Crystal & Symmetry & Case & Theory & Remark & Relative decrease in lattice thermal conductivity κ_L at 300 K [%] & Increase in thermal resistivity at 300 K [m K/kW] \\
\hline
4H-SiC & P6₃mc, no. 186 & Mgᵢ center, polytype 4H, defect charge +2, defect conc. 1E20/cm3, excl. free-carrier scattering, directional avg. & PBEsol (partly with r²SCAN force constants) + T-matrix and Boltzmann transport & the same calculation in r2SCAN missed its lab check on dopants that give free carriers; the defect's scattering is probably a little low; from a small supercell, whose images affect the defect strongly & 38 & 1.4 \\
Si & - & Er_Si center, q = -1, Er relaxed off-site, no electron–phonon scattering, defect density 1e20 cm⁻³ & r²SCAN + T-matrix and Boltzmann transport & this method missed its lab check on dopants that give free carriers; rough, as an atom is too loosely held to be harmonic & 79 & 23 \\
c-BN & - & S_N center, q = +1, n_def = 1 × 10²⁰ cm⁻³, no scattering by free carriers & PBEsol (partly with r²SCAN force constants) + T-matrix and Boltzmann transport & the same calculation in r2SCAN missed its lab check on dopants that give free carriers; the defect's scattering is probably a little low & 38 & 0.72 \\
rhombohedral ZnInGaO₄ & R3m, no. 160 & P_O center, orientationally averaged, ordered configuration, Ga3Zn1-coordinated O site, defect charge -1, 1×10²⁰ defects per cm³, scattering by free carriers not included & r²SCAN + T-matrix and Boltzmann transport & this method missed its lab check on dopants that give free carriers; the defect's scattering is probably a little low; the real, disordered material conducts heat much less well; probably a little high, from the phonon mesh & 31 & 18 \\
AlAs & - & Cl_As center, q = +2, n_def = 1 × 10²⁰ cm⁻³, no scattering by free carriers & r²SCAN + T-matrix and Boltzmann transport & this method missed its lab check on dopants that give free carriers; the defect's scattering is probably a little low; rough, as an atom is too loosely held to be harmonic & 75 & 29 \\
bixbyite In₂O₃ & Ia3̄, no. 206 & F_O center, q = +1, n_def = 1 × 10²⁰ cm⁻³, no scattering by free carriers & HSE06 (partly with r²SCAN force constants) + T-matrix and Boltzmann transport & the same calculation in r2SCAN missed its lab check on dopants that give free carriers; the defect's scattering is probably a little low; the change in the bonds probably reaches beyond the atoms calculated & 2.7 & 2.2 \\
GaAs & - & Znᵢ center, q = +2, n_def = 1 × 10²⁰ cm⁻³, no scattering by free carriers & PBEsol (partly with r²SCAN force constants) + T-matrix and Boltzmann transport & the same calculation in r2SCAN missed its lab check on dopants that give free carriers; the defect's scattering is probably a little low & 41 & 20 \\
α-Ga2O3 & R-3c & vacancy on Ga's site, charge -3, no free-carrier scattering, 1e20 defects/cm³, averaged over directions & PBEsol (partly with r²SCAN force constants) + T-matrix and Boltzmann transport & the same calculation in r2SCAN missed its lab check on dopants that give free carriers; the defect's scattering is probably a little low; the change in the bonds probably reaches beyond the atoms calculated; a lower structure may have been missed; this charge state may not be the stable one & 19 & 15 \\